Relaxed structures from a DFT study of RuCp2 adsorbed on α-cristobalite SiO2(101) with 4.9 OCH3 per nm²

They can include metastable forms and reference structures, such as a clean host or a free molecule. Learned potentials proposed many of the starting structures, and made any amorphous part.

A slab (C18H42O64RuSi32), relaxed in r2SCAN+rVV10 with the first 40 atoms held:
157
Lattice="12.8567 0 0 -2.0524 12.6918 0 0 0 31" pbc="T T F"
H 7.08 2.814 5
H 3.353 5.987 5
H -0.375 9.16 5
H 8.755 12.333 5
H 1.73 0.184 5.474
H 10.859 3.357 5.474
H 7.132 6.53 5.474
H 3.405 9.703 5.474
O 5.86 1.102 6.332
O 2.133 4.275 6.332
O 11.262 7.448 6.332
O 7.535 10.621 6.332
Si 6.589 2.542 6.355
Si 2.862 5.715 6.355
Si -0.866 8.888 6.355
Si 8.264 12.061 6.355
Si 2.254 0.294 6.843
O 9.267 0.518 6.773
Si 11.383 3.467 6.843
O 5.539 3.691 6.773
Si 7.656 6.64 6.843
O 1.812 6.864 6.773
Si 3.929 9.813 6.843
O 10.941 10.037 6.773
O 0 2.816 6.898
O 9.129 5.989 6.898
O 5.402 9.162 6.898
O 1.675 12.335 6.898
Si 5.232 0.017 7.345
O 2.383 1.84 7.29
Si 1.505 3.19 7.345
O 11.512 5.013 7.29
Si 10.634 6.363 7.345
O 7.785 8.186 7.29
Si 6.907 9.536 7.345
O 4.058 11.358 7.29
O 7.806 2.577 7.414
O 4.078 5.75 7.414
O 0.351 8.923 7.414
O 9.48 12.096 7.414
Si 9.108 1.72 7.848
Si 5.377 4.892 7.842
Si 1.649 8.065 7.845
Si 10.775 11.238 7.84
O 10.409 2.675 7.863
O 6.68 5.846 7.867
O 2.952 9.02 7.866
O -0.773 12.187 7.868
O 5.259 0.635 8.841
O 1.528 3.819 8.835
O 10.688 7.001 8.825
O 6.939 10.167 8.836
O 8.935 1.136 9.341
O 5.171 4.29 9.323
O 1.451 7.47 9.332
O 10.531 10.637 9.316
O 9.419 5.227 10.245
Si 4.709 0.343 10.329
O 0.252 2.073 10.295
Si 0.976 3.52 10.322
Si 10.116 6.685 10.299
O 5.626 8.428 10.258
Si 6.382 9.857 10.319
O 1.9 11.605 10.311
O 9.051 7.828 10.697
Si 9.527 1.287 10.841
O 3.675 1.5 10.769
Si 5.791 4.437 10.806
O -0.067 4.666 10.769
Si 2.048 7.606 10.826
O -0.231 10.08 10.816
Si -1.702 10.751 10.796
O 5.332 11.001 10.762
O 7.264 3.788 10.883
O 3.522 6.957 10.913
O 11.002 0.643 10.957
Si 12.533 0.986 11.349
O 9.637 2.831 11.297
Si 8.773 4.197 11.311
O 5.912 5.985 11.25
Si 5.045 7.346 11.302
O 2.159 9.158 11.279
Si 1.256 10.501 11.288
O -1.543 12.292 11.257
O 5.918 0.354 11.397
O 2.203 3.569 11.375
O 11.316 6.74 11.379
O 7.584 9.859 11.397
O 8.528 0.489 11.821
Si 3.498 2.722 11.818
O 4.823 3.652 11.83
Si -0.252 5.881 11.828
O 1.072 6.817 11.838
Si 8.884 8.995 11.809
O 10.197 9.955 11.823
Si 5.188 12.213 11.827
O 8.829 4.942 12.738
O -0.163 1.618 12.826
O 5.166 8.019 12.767
O 1.224 11.149 12.778
H 3.77 10.098 13.243
O 3.23 2.225 13.332
O -0.533 5.376 13.334
O 8.645 8.407 13.288
O 5.082 11.719 13.354
H 7.108 4.161 13.63
H 0.941 0.105 13.739
H 4.303 0.493 13.719
H 0.8 3.81 13.666
H -0.393 10.245 13.733
C 7.953 4.823 13.848
H 5.022 6.25 13.87
H 9.963 6.933 13.923
C 0.674 10.445 13.884
C 0.383 1.01 13.995
H 10.486 2.135 13.98
C 4.935 7.335 13.989
H 1.191 9.494 14.044
C 4.177 10.813 13.96
C 4.19 1.51 14.102
H 5.163 2.011 14.088
C 0.448 4.729 14.138
H 7.572 5.817 14.09
H 10.551 8.602 14.109
H 9.526 11.322 14.069
H 7.946 1.263 14.238
C 9.671 7.955 14.169
H 1.301 5.391 14.314
H 6.973 10.577 14.302
H 3.934 7.569 14.364
H 3.358 11.365 14.426
H 1.073 1.717 14.454
H 12.431 0.769 14.684
H 8.501 4.418 14.7
H 5.679 7.67 14.714
H 4.719 10.262 14.731
H 0.791 11.069 14.772
C 9.958 1.972 14.909
C 8.607 1.531 15.046
C 8.995 11.198 15.001
H 3.828 1.471 15.131
H -0.02 4.484 15.092
C 7.635 10.789 15.125
H 9.276 8.001 15.184
Ru 9.92 0.081 16.006
C 10.487 2.179 16.221
C 9.525 11.391 16.315
C 8.3 1.468 16.44
H 11.485 2.516 16.457
C 7.32 10.727 16.517
H 10.532 11.694 16.559
H 7.356 1.167 16.869
H 6.367 10.452 16.943
C 9.463 1.868 17.169
C 8.488 11.1 17.254
H 9.553 1.931 18.242
H 8.573 11.146 18.329

A slab (C8H32O64Si32), relaxed in r2SCAN+rVV10 with the first 40 atoms held:
136
Lattice="12.8567 0 0 -2.0524 12.6918 0 0 0 27" pbc="T T F"
H 7.08 2.814 5
H 3.353 5.987 5
H -0.375 9.16 5
H 8.755 12.333 5
H 1.73 0.184 5.474
H 10.859 3.357 5.474
H 7.132 6.53 5.474
H 3.405 9.703 5.474
O 5.86 1.102 6.332
O 2.133 4.275 6.332
O 11.262 7.448 6.332
O 7.535 10.621 6.332
Si 6.589 2.542 6.355
Si 2.862 5.715 6.355
Si -0.866 8.888 6.355
Si 8.264 12.061 6.355
Si 2.254 0.294 6.843
O 9.267 0.518 6.773
Si 11.383 3.467 6.843
O 5.539 3.691 6.773
Si 7.656 6.64 6.843
O 1.812 6.864 6.773
Si 3.929 9.813 6.843
O 10.941 10.037 6.773
O 0 2.816 6.898
O 9.129 5.989 6.898
O 5.402 9.162 6.898
O 1.675 12.335 6.898
Si 5.232 0.017 7.345
O 2.383 1.84 7.29
Si 1.505 3.19 7.345
O 11.512 5.013 7.29
Si 10.634 6.363 7.345
O 7.785 8.186 7.29
Si 6.907 9.536 7.345
O 4.058 11.358 7.29
O 7.806 2.577 7.414
O 4.078 5.75 7.414
O 0.351 8.923 7.414
O 9.48 12.096 7.414
Si 9.104 1.718 7.844
Si 5.377 4.891 7.844
Si 1.65 8.064 7.844
Si 10.779 11.237 7.844
O 10.407 2.674 7.865
O 6.679 5.848 7.865
O 2.952 9.02 7.865
O -0.775 12.193 7.865
O 5.26 0.653 8.831
O 1.532 3.827 8.831
O 10.661 7 8.83
O 6.934 10.173 8.831
O 8.911 1.115 9.328
O 5.184 4.288 9.328
O 1.456 7.461 9.328
O 10.585 10.634 9.327
Si 4.69 0.407 10.319
O 0.188 2.161 10.32
Si 0.963 3.579 10.319
O 9.318 5.334 10.319
Si 10.092 6.753 10.319
O 5.59 8.507 10.319
Si 6.365 9.926 10.319
O 1.863 11.68 10.32
O 3.671 1.588 10.724
O -0.057 4.76 10.725
O 9.072 7.933 10.725
O 5.345 11.107 10.725
Si 9.519 1.292 10.814
Si 5.792 4.465 10.814
Si 2.065 7.638 10.814
Si -1.663 10.811 10.814
O 10.984 0.624 10.919
O 7.257 3.797 10.92
O 3.53 6.97 10.92
O -0.198 10.143 10.919
O 9.667 2.854 11.2
O 5.94 6.027 11.201
O 2.212 9.2 11.201
O -1.515 12.373 11.201
Si 12.501 1.022 11.323
Si 8.774 4.195 11.323
Si 5.047 7.368 11.323
Si 1.319 10.541 11.323
O 5.902 0.444 11.387
O 2.175 3.617 11.387
O 11.304 6.79 11.387
O 7.577 9.963 11.387
O 8.521 0.551 11.844
Si 3.48 2.773 11.814
O 4.793 3.724 11.844
Si -0.247 5.946 11.814
O 1.066 6.896 11.844
Si 8.882 9.119 11.814
O 10.196 10.069 11.844
Si 5.155 12.292 11.814
O -0.246 1.606 12.83
O 8.886 4.781 12.83
O 5.157 7.953 12.83
O 1.428 11.126 12.83
O 3.204 2.224 13.308
O -0.523 5.397 13.308
O 8.607 8.57 13.308
O 4.88 11.743 13.308
H 4.381 0.558 13.723
H 0.653 3.731 13.723
H 9.787 6.906 13.721
H 6.058 10.079 13.724
H 10.12 3.457 13.849
H 1.012 0.309 13.857
H 6.414 6.655 13.857
H 2.681 9.826 13.859
C 0.042 0.8 13.969
C 9.167 3.977 13.97
C 5.444 7.147 13.968
C 1.712 10.319 13.969
H 12.124 0.043 14.121
C 4.196 1.567 14.096
H 5.135 2.128 14.091
H 8.372 3.244 14.14
C 0.468 4.74 14.096
H 1.407 5.301 14.092
H 4.669 6.39 14.12
C 9.6 7.914 14.096
H 10.537 8.478 14.093
H 0.935 9.563 14.119
C 5.872 11.087 14.097
H 6.81 11.65 14.092
H 0.073 1.457 14.838
H 9.231 4.64 14.834
H 5.475 7.803 14.838
H 1.742 10.976 14.839
H 3.82 1.514 15.118
H 0.092 4.686 15.118
H 9.223 7.857 15.118
H 5.496 11.034 15.119
